a bilayer of MoSSe (Se-Mo-S from the bottom) on MoSSe (S-Mo-Se from the bottom) in AbA BaB stacking (sites lettered from the bottom, anions in capitals) was studied in rev-vdW-DF2 (remark: not checked against measurements; sensitive to the choice of valence shells), where its vertical separation between the closest atomic planes of neighboring layers equals 3.189 Å. bilayer ZrSe₂ (antiparallel, AbC AcB stacking) (at +2% biaxial strain, sites lettered from the bottom, anions in capitals) was studied in LDA (remark: not checked against measurements), where its vertical separation between the closest atomic planes of neighboring layers equals 2.933 Å, its Δφ (electrostatic potential in vacuum, above minus below) equals 95.0 mV, its interlayer shear frequency ωS in the rigid-layer model equals 13.4 cm^-1, its interlayer breathing mode of rigid layers equals 34.2 cm^-1 and its change in average atomic-site electrostatic potential from the bottom layer to the top layer equals 78.1 mV. Within r2SCAN+rVV10, a 0°-aligned H-MoTe₂ homobilayer with the top layer's anions over the bottom layer's cations (AbA BcB) (at -1% biaxial strain, sites lettered from the bottom, anions in capitals) (remark: not checked against measurements) is found to have a vertical separation between the closest atomic planes of neighboring layers of 3.596 Å, a Δφ (electrostatic potential in vacuum, above minus below) of -46.8 mV, an interlayer shear frequency ωS in the rigid-layer model of 14.1 cm^-1, an interlayer breathing mode of rigid layers of 23.2 cm^-1, a VB1–VB2 splitting at K of 54 meV and a change in average atomic-site electrostatic potential from the bottom layer to the top layer of -44.3 mV. bilayer PtSe₂ (antiparallel, AbC AcB stacking) (at -2% biaxial strain, sites lettered from the bottom, anions in capitals) was studied in LDA (remark: not checked against measurements), where its vertical separation between the closest atomic planes of neighboring layers equals 2.715 Å, its Δφ (electrostatic potential in vacuum, above minus below) equals 108.8 mV, its interlayer shear frequency ωS in the rigid-layer model equals 20.1 cm^-1, its interlayer breathing mode of rigid layers equals 29.2 cm^-1 and its change in average atomic-site electrostatic potential from the bottom layer to the top layer equals 93.7 mV.